DFT results

| Crystal | Space group | System | Functional | Remark | Result |
|---|---|---|---|---|---|
| L12 Pt3Ag | Pm-3m | -1.6% uniaxial strain along [001] | PET-OMat-S (machine-learned potential) | - | lowest zone-centre optic mode frequency (negative when imaginary) 107.3 cm-1 |
| GeSi10C | No. 156 | +0.75% biaxial strain parallel to (11-20) | GGA-PBEsol | - | strain-induced change in total energy 1.193 meV per atom; direction-averaged in-plane stress σ_ip (positive for tension) 1.469 GPa |
| Co2AlGe2 | P-3m1 | - | GGA-PBEsol | without LO-TO splitting | top zone-centre optical mode 359 cm-1 |
| Hf2N2S | No. 164 | uniaxial strain ε = +1.5% along [0001] | r²SCAN | - | calculated E_gap 1.19 eV |
| AlNb5 | No. 65 | under an applied pressure of 7.5 GPa | r²SCAN | without LO-TO splitting | top zone-centre optical mode 342 cm-1 |
| Sc2GaN3 | No. 47 | - | GGA-PBEsol | - | modulus of rigidity (Hill average) 143.1 GPa; E_Hill 350.3 GPa; ν_VRH 0.224; polycrystalline longitudinal sound velocity 8.780 km/s; polycrystalline transverse sound velocity 5.239 km/s |
| InSnTe | R-3m | - | rev-vdW-DF2 | doubtful: it includes the strain energy of another functional's geometry | heat of formation -0.17 eV/atom |
| Pb5Se7 | No. 12 | at the lattice parameters of Sn5Se7 | SevenNet-l3i5 (machine-learned potential) | - | lowest zone-centre optic mode frequency (negative when imaginary) -31.39 cm-1 |
| TiHfNiAu | No. 99 | - | GGA-PBEsol | - | DOS within ~0.2 eV of E_F 0.679 states/eV per atom; mean Fermi velocity ⟨v_F⟩ 3.228 10⁵ m/s; modulus of rigidity (Hill average) 68.95 GPa; E_Hill 180.2 GPa; single-crystal elastic constant C11 209.5 GPa; single-crystal elastic constant C12 126.5 GPa |
| Ti2S3Te | P3m1 | - | rVV10 | without LO-TO splitting | top zone-centre optical mode 353 cm-1 |
| Ba2MgIn3 | No. 8 | +0.75% biaxial strain parallel to (001) | r²SCAN | without LO-TO splitting | top zone-centre optical mode 210 cm-1 |
| Bi2Si2O7 | C2/m | at 6 GPa | r²SCAN | - | d_max from O to its first coordination shell 1.648 Å; volume change -6.924 % |
| YAgZrS4 | No. 74 | - | GW (G0W0@r2SCAN) | - | calculated minimum direct band gap 1.524 eV |
| AgCuTl2Se4 | No. 121 | - | TASK | - | DOS within ~0.4 eV of E_F 0.185 states/eV per atom |
| CsRbK2I4 | No. 10 | - | HSE | - | heat of formation -1.71 eV/atom |
| Sc2YGaN4 | No. 12 | - | WC | - | calculated minimum direct band gap 1.104 eV |